DFT results

Within DFT-PBEsol, Ca segregated at the Σ9 (114)[1-10] symmetric tilt grain boundary in bcc Mo (one solute per 0.84 nm² of boundary area) (remark: the same calculation in r2SCAN missed its lab check) is found to have a segregation energy at the preferred site with respect to the substitutional position in bulk Mo (negative = exothermic) of -2.34 eV.